DFT results

hexagonal MoP (space group P-6m2), free-standing (0001) nanofilm (thickness 3.02 nm), 19 atomic layers, Mo-terminated on both sides, ordered H adlayer of 5.5 atoms/nm² on the top surface by r²SCAN => height of H above the film's highest atom 0.75 Å, shortest distance from adsorbed H to Mo 2.02 Å